First-principles data

compound	case	method	remark	binding energy (positive if bound) relative to interstitial H 7.3 Å into the bixbyite In2O3 (Fermi level at the VBM of bixbyite In2O3) [eV]	binding energy (positive if bound) relative to interstitial H 7.3 Å into the bixbyite In2O3 (Fermi level at mid-gap of bixbyite In2O3) [eV]	binding energy (positive if bound) relative to interstitial H 7.3 Å into the bixbyite In2O3 (Fermi level at the CBM of bixbyite In2O3) [eV]
near-interface Al_In after H addition in a stack of amorphous Al2O3 on (001)-oriented bixbyite In2O3	6.6 Å into the bixbyite In2O3 from interface 1	DFT (r2SCAN)	one site in one model; not checked against measurements	-0.14	0.18	0.18